DFT results

According to HSE, the Mg-La-Pt-Cd compound Mg₄La₂PtCd (space group Amm2) has an elastic Debye temperature of 232.0 K.
At the r²SCAN level, the La-Zn-Ga compound LaZn₄Ga₂ (space group Cmmm) (at p = 5 GPa) shows an elastic Debye temperature of 334.2 K.
At the r²SCAN level, Ga₃AlNP₃ (space group Amm2) shows an elastic Debye temperature of 504.4 K.
At the GGA-PBEsol level, Ca2LaPt2PdSn3 (space group Amm2) shows an elastic Debye temperature of 251.5 K.
According to GGA-PBEsol, InSb (space group R3m) (on the lattice of BiSb) has an elastic Debye temperature of 141.3 K. In experiments on unstrained InSb (F-43m), the Debye temperature is 202 K.
According to r²SCAN, the Y-Co-Ga compound Y₄Co₄Ga (space group C2/m) has an elastic Debye temperature of 261.6 K.
According to r²SCAN, magnesium vanadium oxide (Mg₅VO₆) (space group C2/m) has an elastic Debye temperature of 896.6 K.
According to r²SCAN, CaScS2 (space group R-3m) has an elastic Debye temperature of 520.7 K.
According to GGA-PBEsol, B₄NP₂As (space group Pm) has an elastic Debye temperature of 913.1 K.
According to GGA-PBEsol, ZrPd3Ge2Si2 (space group Pm) has an elastic Debye temperature of 266.0 K.
At the r²SCAN level, NbMo5 (space group Cmmm) shows an elastic Debye temperature of 446.1 K.
According to WC, Ca4BiS2Cl (space group I4/mmm) has an elastic Debye temperature of 312.3 K.
At the GGA-PBEsol level, the Co-Ni-Ag-Al compound Co₂NiAgAl₄ (space group Pmm2) (using the Co₂NiCuAl₄ cell parameters) shows an elastic Debye temperature of 533.5 K.
According to GGA-PBEsol, CrCo2Sn (space group Fm-3m) has an elastic Debye temperature of 422.2 K.
According to r²SCAN, Li₂Nb₂Se₃S (space group P3m1) has an elastic Debye temperature of 390.9 K.
At the GGA-PBEsol level, Ag₂ZnSiSSe₃ (space group Cm) (using the Ag₂CdSiSSe₃ cell parameters) shows an elastic Debye temperature of 227.3 K.